DFT results

We ran r²SCAN on an O atom (bonded to 1 In, 1 Ga and 1 Zn; 2.87 Å from the defect) at an O vacancy holding one H (charge -1; as H on metal; the missing O was bonded to 1 In, 1 Ga and 1 Zn; nearest metals Ga at 1.7 Å, Zn at 1.7 Å, In at 2.4 Å, Ga at 2.6 Å and In at 2.9 Å) in a-InGaZnO₄ (remark: not checked against measurements; a learned potential made the glass; it may ionize in a larger cell; metals trap two of the electrons, and in HSE06 such forms are almost never as stable as charge +1; without the cell's charged background, about 0.2 eV higher per unit of positive charge; with the core hole its sign may differ) and found that its initial-state ΔBE(O 1s) vs. the O mean in the defect-free film is -0.08 eV and its initial-state oxygen 1s core-electron binding energy minus that of the same atom without the defect is 0.06 eV.